Simulation summary

| Compound | Space group | Method | HSE06 density-of-states hole mass mdh [m0] |
|---|---|---|---|
| monoclinic GaInAg2Te2Se2 | C2 | HSE06 with spin-orbit coupling where it matters, at 300 K | 0.55 |
| orthorhombic SnCdCu2Te2S2 | Fmm2 | HSE06 with spin-orbit coupling where it matters, at 300 K | 0.47 |